DFT results

| Crystal | Symmetry | Case | Functional | Remark | Result |
|---|---|---|---|---|---|
| diamond cubic Si | Fd-3m | Al on Si's site next to Al on Si's site, net spin 1 μB at charge -1 and 0 μB at charge -2 | DD-r2SCAN + one-dimensional multiphonon theory with HSE06 coupling | the pair isn't bound at some charges; other routes probably dominate; such values missed their lab check badly, and real capture can be far faster | direct multiphonon capture cross-section at 300 K (electron capture at charge -1) 5e-21 cm² |
| monoclinic HfO2 | P21/c | vacancy of O next to a vacancy of O, on the O site with 4 Hf neighbours at a mean 2.20 Å and the O site with 3 Hf neighbours at a mean 2.08 Å, net spin 1 μB at charge +1 and 0 μB at charge 0 | HSE06 + one-dimensional multiphonon theory | other routes probably dominate; depends on where the coupling is taken; such values missed their lab check badly, and real capture can be far faster | direct multiphonon capture cross-section at 300 K (electron capture at charge +1) 4.9e-17 cm²; direct multiphonon capture cross-section at 150 K (electron capture at charge +1) 3.5e-17 cm²; direct multiphonon capture cross-section at 450 K (electron capture at charge +1) 8.5e-17 cm²; direct multiphonon capture coefficient at 300 K (electron capture at charge +1) 4.6e-10 cm³/s; activation energy of the capture cross-section near 300 K (electron capture at charge +1) 0.03 eV |
| gallium arsenide | - | H–O complex (H_i–O_As), net spin 1 μB at charge +1 and 0 μB at charge 0, in a metastable form at charge 0 | HSE06 + one-dimensional multiphonon theory | one charge is never the lowest (negative U); it has rearranged away from the named sites; one vibration describes it poorly; from an extrapolated curve; such values missed their lab check badly, and real capture can be far faster | direct multiphonon capture cross-section at 300 K (hole capture at charge 0) 3.7e-16 cm²; direct multiphonon capture cross-section at 150 K (hole capture at charge 0) 2e-17 cm²; direct multiphonon capture cross-section at 450 K (hole capture at charge 0) 8.4e-16 cm²; direct multiphonon capture coefficient at 300 K (hole capture at charge 0) 5.6e-09 cm³/s; activation energy of the capture cross-section near 300 K (hole capture at charge 0) 0.07 eV |
| 4H-silicon carbide | P6_3mc | vacancy–Ti complex (V_Si–Ti_Si), on the hexagonal site of Si and the quasi-cubic site of Si, net spin 2 μB at charge -2 and 1 μB at charge -3 | DD-r2SCAN + one-dimensional multiphonon theory with HSE06 coupling | from an extrapolated curve; such values missed their lab check badly, and real capture can be far faster | direct multiphonon capture cross-section at 300 K (electron capture at charge -2) 3.8e-20 cm² |